{"formula": "AlIn3S6 (aluminum indium sulfide)", "sg": "R3", "xc": "DFT-PBEsol", "remark": "doubtful", "average high-frequency dielectric constant": 8.947, "long-wavelength refractive index n_∞ averaged over polarisation directions": 2.991}
{"formula": "PdNiGeSi (100)", "sg": "Pmn21", "case": "7.0 Å slab", "xc": "PET-OMat-S (machine-learned potential)", "surface energy γ [J m⁻²]": 1.22}